First-principles data

Compound & Symmetry & Case & Theory & Remark & Result \\
\hline
Al2In2PSb3 & #1 & substitutional germanium on the antimony site (Ge_Sb) (site 2 of 3), 1 of 12 replaced & HSE & - & calculated widest gap near the Fermi level 0.672 eV; calculated gap between filled and empty levels 0.000 eV \\
tantalum niobium nitride Ta5Nb3N6 & #12 & - & HSE & - & energy of formation -1.05 eV per atom \\
SnSi2Ge3 & #9 & neutral interstitial tin (Sn_i), 36-atom cell, chemical potentials of the pure elements & vdW-DF2 & doubtful: it includes the strain energy of another functional's geometry & defect formation energy 5.64 eV \\
strontium tin telluride SrSn2Te3 & #164 & (11-20) facet, slab thickness = 11.3 Å & r²SCAN & - & surface energy 0.43 J/m² \\
Ba-Sr-Pt-Al compound BaSrPt2Al3 & #8 & - & r2SCAN+SOC & - & density of states within about 0.4 eV of the Fermi level 0.446 states/eV per atom; energy of mixing from Sr2Pt2Al3 and Ba2Pt2Al3 in the C2/m structure 14.40 meV/atom \\
neptunium arsenide NpAs2 & #129 & (1 0 0) facet, slab thickness = 7.8 Å & LDA & doubtful: it includes the strain energy of another functional's geometry & surface energy 1.60 J/m² \\
nickel germanide Ni2Ge & #194 & substitutional iron on the nickel site (Fe_Ni) (11-fold site), 1 of 24 replaced & SevenNet-l3i5 (machine-learned potential) & - & substitution energy 0.49 eV \\
Sr-Ir-In compound Sr2IrIn2 & #12 & - & GGA-PBEsol & - & density of states within about 0.4 eV of the Fermi level 0.641 states/eV per atom \\
yttrium copper lead sulfide YCuPbS3 & #62 & substitutional bismuth on the lead site (Bi_Pb), 1 of 8 replaced & r2SCAN+rVV10 & - & net spin moment of the cell 1 μB; largest spin moment on one atom 0.288 μB \\
Mg-Hf-Zr compound MgHf2Zr & #99 & - & GGA-PBEsol & without LO-TO splitting & top optical phonon 225 cm⁻¹ \\
barium scandium copper telluride BaScCuTe3 & #11 & - & r²SCAN & - & hole mass (harmonic mean over directions) 0.472 m_e \\
Zn3S2Se & #157 & (10-10) facet, slab thickness = 11.5 Å & GGA-PBEsol & - & ionization potential 5.96 eV \\
Ru2FeAl & R-3m & Co substituting for Fe, 1 in 8 & vdW-DF2 & doubtful: it includes the strain energy of another functional's geometry & substitution energy 0.51 eV \\
Fe2SiGe7As3P5 & #1 & - & HSE & - & median energy of the optical transitions 4.491 eV \\
iron nitride FeN2 & #58 & (0 1 0) facet, slab thickness = 11.4 Å & GGA-PBEsol & - & work function 4.20 eV \\
Sc4Te4Se & #12 & substitutional bromine on the tellurium site (Br_Te) (5-fold site), 1 of 12 replaced & r²SCAN & - & substitution energy -0.04 eV \\